First-principles data

With PBEsol+DMFT, we obtain for HfWNbC3 (space group P3m1, trigonal) a largest lasting moment of a d shell in the paramagnet of 0.078 μB and a largest instantaneous moment of a d shell of 1.651 μB.
Calculations on a (111) slab of La6In2N (about 12 Å thick (on the ordered crystal's own axes), with Ga for the outermost In) with r²SCAN yield a work function of 2.9 eV.
With HSE06+D3(BJ), we obtain for a neutral Zr vacancy in ZrSnS3Se (space group Cm) (36-atom cell, from the pure elements) (remark: doubtful: it includes the strain energy of another functional's geometry) a formation energy of 7.2 eV.
Calculations on WAl5 (space group P6322) with MN12-L yield a density of states within about 0.4 eV of the Fermi level of 0.156 states/eV per atom.